Calculations on P solute at the Cu Σ5(210)[001] STGB (fcc) (sitting substitutionally on Cu positions, solute excess counted as 1.17 solute atoms per nm²) with r2SCAN meta-GGA yield a minimum P–Cu separation of 2.21 angstrom, a q_Bader(P solute) of -0.61 e and a GB expansion along the plane normal, referenced to the clean GB of -0.01 angstrom.